[DFT-r2SCAN] Mn3ZnC (Pm-3m), under biaxial strain of +2.4% in the (110) plane, other dimensions fixed (remark: without LO-TO splitting): highest zone-center phonon = 640 cm-1
[PET-OMAD-S+D3(BJ) (machine-learned potential)] HgF2 (Pnma) (remark: without LO-TO splitting): highest zone-center phonon = 375 cm-1
[DFT-r2SCAN] Ba3SrGa4Si4 (P-6m2), -1.5% uniaxial strain along [0001] (remark: without LO-TO splitting): highest zone-center phonon = 352 cm-1
[SevenNet-0 (machine-learned potential)] Ta2WRu (Fm-3m) (remark: without LO-TO splitting): highest zone-center phonon = 101 cm-1